Crystal	Symmetry	Case	Method	Remark	Result
FeCo3PtNi3	R-3m	Zn substituting for Fe, 1 in 4	HSE12	-	density of states within about 0.4 eV of the Fermi level 0.232 states/eV per atom; spin polarisation near the Fermi level -25.01 %; net spin moment of the cell 45.62 μB; largest spin moment on one atom 3.429 μB
In3Al3N2As4	P3m1	germanium at the arsenic position (site 3 of 4), 1/12 substitution	r2SCAN	-	density of states within about 0.4 eV of the Fermi level 0.117 states/eV per atom
TiTaSi	P31m	-	PBEsol	doubtful: the average over energy may be far from the value at the Fermi level itself, and can even change the other way	density of states within about 0.4 eV of the Fermi level 0.788 states/eV per atom
LaPt4Ag	F-43m	gold at the silver position, 1/4 substitution	r2SCAN+D3(BJ)-ATM+SOC	-	density of states within about 0.4 eV of the Fermi level 0.551 states/eV per atom
Ta5Mo3	P4/mmm	-	PBEsol	-	density of states within about 0.4 eV of the Fermi level 0.899 states/eV per atom
Y2RhPt5	Pbam	neutral hydrogen interstitial defect, 32 atoms per supercell	r2SCAN	-	density of states within about 0.4 eV of the Fermi level 0.702 states/eV per atom
YNiCuZn	R3m	neutral nickel-on-yttrium antisite, 32 atoms per supercell	LDA	-	density of states within about 0.4 eV of the Fermi level 0.596 states/eV per atom
YSc2Al	P4/mmm	-	LDA+SOC	-	density of states within about 0.4 eV of the Fermi level 1.146 states/eV per atom